Simulation summary

Calculations on a Co atom (in C6H5CoO; bonded to 6 C, and to 2 Pd of the surface) of the adsorbed product of the step CoCp(CO)2 → Co(C5H5)(CO)* + CO* on bare Pd(111) (coverage 0.95 per nm²) with r2SCAN ΔSCF on r2SCAN+rVV10 geometries (remark: not checked against measurements; may be in another magnetic state; the product may have lower forms; less sure for a transition metal in a compound) yield a core-level Co 2p3/2 binding-energy shift (relative to Co bonded to 7 C in gaseous CoCp(CO)2, after adding the adsorbate-free surface's work function) of -2.67 eV, an initial-state part of the Co 2p3/2 shift (relative to Co bonded to 7 C in gaseous CoCp(CO)2, after adding the adsorbate-free surface's work function) of 0.72 eV and a final-state (screening) part of the Co 2p3/2 shift (relative to Co bonded to 7 C in gaseous CoCp(CO)2, after adding the adsorbate-free surface's work function) of -3.39 eV.
Calculations on a Co atom (in a molecule with no bond to the surface; bonded to 7 C) of intact adsorbed CoCp(CO)2 on hydroxylated α-Al2O3(0001), with 15.3 bridging OH per nm² (coverage 0.73 per nm²) with HSE06 ΔSCF on r2SCAN+rVV10 geometries (remark: not checked against measurements; less sure for a transition metal in a compound) yield a Co 2p3/2 CLS vs. Co bonded to 7 C in the free CoCp(CO)2 molecule of -0.71 eV.
With RPBE ΔSCF on r2SCAN+rVV10 geometries, we obtain for a surface Co atom (bonded to 9 Co, and to Ge of the adsorbate; level with the adsorbate-free surface's top heavy atom; one of 2 alike) beside reacted GeCl4 (split into Ge (on Co) and 4 × Cl (on Co)) on bare Co(0001) (coverage 1.19 per nm²) (remark: its lab check passed, but had no case like this; other products may be lower; about the mean of a spin-split line) a cobalt 2p3/2 core-electron binding energy shift (ΔCEBE) from the same level in the substrate of -0.11 eV.
Calculations on a surface Co atom (bonded to 6 Si, and to O and W of the adsorbate; 0.5 Å below the adsorbate-free surface's top heavy atom) beside reacted WOCl4 (split into Cl2OW (on Co and Si), Cl (on Si) and Cl (on Co and Si)) on CoSi$_{2}$(111) without adsorbates, its outer trilayer consisting of one Co plane between two Si planes (areal coverage of 0.91 per square nanometer) with r2SCAN ΔSCF on r2SCAN+rVV10 geometries (remark: its lab check passed, but had no case like this; other products may be lower) yield a cobalt 2p3/2 core-electron binding energy shift (ΔCEBE) from the same level in the substrate of -0.20 eV, a Co 2p3/2 CLS in the initial-state approximation, relative to the substrate peak of 0.11 eV and a final-state (screening) contribution to the Co 2p3/2 binding energy shift from the substrate line of -0.31 eV.
Calculations on a Co atom (bonded to 7 C) of intact adsorbed CoCp(CO)2 on bare, unpassivated (100) MgO (areal coverage of 0.71 per square nanometer) with PBEsol ΔSCF on r2SCAN+rVV10 geometries (remark: not checked against measurements; less sure, as electrons probably drifted into a level that the hole pulls down; less sure for a transition metal in a compound) yield a Co 2p3/2 CLS vs. Co bonded to 7 C in the free CoCp(CO)2 molecule of -0.39 eV.
Calculations on a Co atom (in C2CoNO3; bonded to N and 2 C, and to O of the surface) of the adsorbed product of the step Co(CO)3(NO) → Co(CO)2(NO)* + CO on hydroxyl-covered monoclinic HfO$_{2}$(-111) with OH densities of 2.3 nm⁻² (terminal) and 2.3 nm⁻² (bridging) (areal coverage of 0.76 per square nanometer) with HSE06 ΔSCF on r2SCAN+rVV10 geometries (remark: not checked against measurements; the product may have lower forms; less sure, as electrons probably drifted into a level that the hole pulls down; less sure for a transition metal in a compound) yield a Co 2p3/2 XPS peak shift on the binding-energy scale (zero at Co bonded to N and 3 C in gas-phase Co(CO)$_{3}$(NO)) of -1.86 eV.
With r2SCAN ΔSCF on r2SCAN+rVV10 geometries, we obtain for a Co atom (in C12H9Co2O6; bonded to 4 C; one of 2 alike) of reacted dicobalt hexacarbonyl tert-butylacetylene (split into C12H9Co2O6 (on Pt) and H (on Pt)) on adsorbate-free Pt(111) (areal coverage of 0.94 per square nanometer) (remark: not checked against measurements; other products may be lower; less sure for a transition metal in a compound) a core-level Co 2p3/2 binding-energy shift (relative to Co bonded to 5 C and Co in gaseous CCTBA, after adding the adsorbate-free surface's work function) of -1.98 eV, an initial-state part of the Co 2p3/2 shift (relative to Co bonded to 5 C and Co in gaseous CCTBA, after adding the adsorbate-free surface's work function) of 0.24 eV and a final-state (screening) part of the Co 2p3/2 shift (relative to Co bonded to 5 C and Co in gaseous CCTBA, after adding the adsorbate-free surface's work function) of -2.22 eV.